Computed values

Within PBEsol, monoclinic K2NaH2F (No. 8) (ε_biax = +1.2% in the (001) plane) is found to have a calculated electronic band gap of 3.09 eV. orthorhombic AgHSe (No. 39) was studied in HSE06+D3(BJ) (remark: doubtful: it relaxed to a cell whose proportions differ from the given one's by over 8%), where its calculated electronic band gap equals 1.82 eV. cubic Zr3MnO (No. 221) was studied in PBEsol+U, where its net spin moment equals 0.74 Bohr magnetons per atom. YPdP (P63/mmc) (+2% biaxial strain in the (0001) plane) was studied in r2SCAN (remark: doubtful: the average over energy may be far from the value at the Fermi level itself, and can even change the other way), where its D(E) averaged from about 0.2 eV below to about 0.2 eV above E_F equals 0.304 states/eV per atom.